First-principles data

## tetragonal TaAl₃ [I4/mmm, No. 139], D0₂₂ structure, equibiaxial tension in (100), normal direction relaxed
r2SCAN results
strain along the plane normal under 0.8% biaxial strain: -0.5 %
strain along the plane normal under 2% biaxial strain: -1.2 %
strain along the plane normal under 4% biaxial strain: -2.5 %
strain along the plane normal under 6% biaxial strain: -3.8 %
strain along the plane normal under 8% biaxial strain: -5.4 %

## cubic ZnS [F4̄3m, No. 216], fully relaxed (111)[112̄] shear deformation
r2SCAN results
ε⊥ (normal to the slip plane) at shear strain γ = 21%: -0.5 %
ε⊥ (normal to the slip plane) at shear strain γ = 24.5%: -0.8 %
ε⊥ (normal to the slip plane) at shear strain γ = 28%: -1.1 %
ε⊥ (normal to the slip plane) at shear strain γ = 31.5%: -1.4 %
ε⊥ (normal to the slip plane) at shear strain γ = 35%: -1.8 %
ε⊥ (normal to the slip plane) at shear strain γ = 38.5%: -2.2 %

## cubic Ni₃Al [Pm3̄m, No. 221], L1₂, (111) plane, [112̄] shear direction, other stresses zero
PBEsol results
remark: past the first instability in PBEsol
ε⊥ (normal to the slip plane) at shear strain γ = 14%: 0.2 %
ε⊥ (normal to the slip plane) at shear strain γ = 17.5%: 0.2 %
ε⊥ (normal to the slip plane) at shear strain γ = 21%: 0.2 %
ε⊥ (normal to the slip plane) at shear strain γ = 24.5%: 0.2 %

## NbAl3 [I4/mmm], D022 structure, in shear on (110) along [1-10], other stresses relaxed
r2SCAN results
ε⊥ (normal to the slip plane) at shear strain γ = 1.4%: 0.0 %
ε⊥ (normal to the slip plane) at shear strain γ = 3.5%: 0.0 %
ε⊥ (normal to the slip plane) at shear strain γ = 7%: 0.0 %
ε⊥ (normal to the slip plane) at shear strain γ = 10.5%: -0.1 %
ε⊥ (normal to the slip plane) at shear strain γ = 14%: -0.1 %
ε⊥ (normal to the slip plane) at shear strain γ = 17.5%: -0.3 %

## cubic Nb [Im3̄m, No. 229], fully relaxed (110)[11̄0] shear deformation
r2SCAN results
ε⊥ (normal to the slip plane) at shear strain γ = 1.4%: 0.0 %
ε⊥ (normal to the slip plane) at shear strain γ = 3.5%: 0.4 %

## cubic SiC [F4̄3m, No. 216], fully relaxed (001)[110] shear deformation
r2SCAN results
ε⊥ (normal to the slip plane) at shear strain γ = 1.4%: 0.0 %
ε⊥ (normal to the slip plane) at shear strain γ = 3.5%: 0.1 %
ε⊥ (normal to the slip plane) at shear strain γ = 7%: 0.5 %
ε⊥ (normal to the slip plane) at shear strain γ = 10.5%: 1.2 %
ε⊥ (normal to the slip plane) at shear strain γ = 14%: 2.0 %
ε⊥ (normal to the slip plane) at shear strain γ = 17.5%: 3.0 %

## cubic ZrN [Fm3̄m, No. 225], fully relaxed (001)[100] shear deformation
r2SCAN results
ε⊥ (normal to the slip plane) at shear strain γ = 1.4%: 0.0 %
ε⊥ (normal to the slip plane) at shear strain γ = 3.5%: 0.0 %
ε⊥ (normal to the slip plane) at shear strain γ = 7%: 0.1 %
ε⊥ (normal to the slip plane) at shear strain γ = 10.5%: 0.2 %
ε⊥ (normal to the slip plane) at shear strain γ = 14%: 0.5 %
ε⊥ (normal to the slip plane) at shear strain γ = 17.5%: 1.0 %

## Co [Fm-3m], in shear on (111) along [-1-12], other stresses relaxed
PBEsol results
remark: past the first instability in PBEsol
ε⊥ (normal to the slip plane) at shear strain γ = 17.5%: 1.8 %
ε⊥ (normal to the slip plane) at shear strain γ = 21%: 2.8 %
ε⊥ (normal to the slip plane) at shear strain γ = 24.5%: 4.1 %
ε⊥ (normal to the slip plane) at shear strain γ = 28%: 5.4 %
ε⊥ (normal to the slip plane) at shear strain γ = 31.5%: 6.6 %

## cubic In₂O₃ [Ia3̄, No. 206], bixbyite structure, shear on (011) along [100], other stress components relaxed
r2SCAN results
ε⊥ (normal to the slip plane) at shear strain γ = 1.4%: 0.0 %
ε⊥ (normal to the slip plane) at shear strain γ = 3.5%: 0.0 %
ε⊥ (normal to the slip plane) at shear strain γ = 7%: 0.1 %
ε⊥ (normal to the slip plane) at shear strain γ = 10.5%: 0.1 %
ε⊥ (normal to the slip plane) at shear strain γ = 14%: 0.2 %
ε⊥ (normal to the slip plane) at shear strain γ = 17.5%: 0.5 %

## tetragonal Pt₂Si [I4/mmm, No. 139], fully relaxed (011)[111̄] shear deformation
r2SCAN results
remark: past the peak, where the crystal may have given way
ε⊥ (normal to the slip plane) at shear strain γ = 5.7%: 0.0 %

## CdTe [F-43m], in shear on (001) along [100], other stresses relaxed
r2SCAN results
ε⊥ (normal to the slip plane) at shear strain γ = 21%: 4.4 %
ε⊥ (normal to the slip plane) at shear strain γ = 24.5%: 6.3 %
ε⊥ (normal to the slip plane) at shear strain γ = 25.8%: 7.2 %
ε⊥ (normal to the slip plane) at shear strain γ = 26.5%: 8.3 %
ε⊥ (normal to the slip plane) at shear strain γ = 26.9%: 8.9 %
ε⊥ (normal to the slip plane) at shear strain γ = 27.4%: 10.3 %

## orthorhombic Cu₃Sn [Pmmn, No. 59], D0a, b < c < a, (010)[001] shear, other stress components relaxed
r2SCAN results
ε⊥ (normal to the slip plane) at shear strain γ = 1.4%: 0.0 %
ε⊥ (normal to the slip plane) at shear strain γ = 3.5%: 0.3 %
ε⊥ (normal to the slip plane) at shear strain γ = 7%: 0.9 %
ε⊥ (normal to the slip plane) at shear strain γ = 8.8%: 1.3 %
ε⊥ (normal to the slip plane) at shear strain γ = 10.5%: 1.7 %
ε⊥ (normal to the slip plane) at shear strain γ = 12.2%: 2.2 %

## hexagonal TaSi₂ [P6₂22, No. 180], C40 structure, (0001)[1̄21̄0] shear, all other stress components relaxed
r2SCAN results
ε⊥ (normal to the slip plane) at shear strain γ = 24.5%: 1.9 %

## tetragonal VAl₃ [I4/mmm, No. 139], D022 structure, shear on the (001) plane in the [110] direction, remaining stresses relaxed to zero
r2SCAN results
remark: run without spin, though a magnetic state lies lower at the highest stress; past the first instability in r2SCAN
ε⊥ (normal to the slip plane) at shear strain γ = 21%: 3.5 %
ε⊥ (normal to the slip plane) at shear strain γ = 24.5%: 4.8 %
ε⊥ (normal to the slip plane) at shear strain γ = 28%: 6.1 %

## cubic NbC [Fm3̄m, No. 225], fully relaxed (110)[11̄0] shear deformation
r2SCAN results
ε⊥ (normal to the slip plane) at shear strain γ = 1.4%: 0.0 %
ε⊥ (normal to the slip plane) at shear strain γ = 3.5%: 0.2 %
ε⊥ (normal to the slip plane) at shear strain γ = 7%: 0.7 %

## cubic AlAs [F4̄3m, No. 216], under equibiaxial tensile strain in the (100) plane, relaxed along the normal
r2SCAN results
strain along the plane normal under 0.8% biaxial strain: -0.8 %
strain along the plane normal under 2% biaxial strain: -1.9 %
strain along the plane normal under 4% biaxial strain: -4.0 %
strain along the plane normal under 6% biaxial strain: -6.1 %
strain along the plane normal under 8% biaxial strain: -8.4 %
strain along the plane normal under 10% biaxial strain: -10.7 %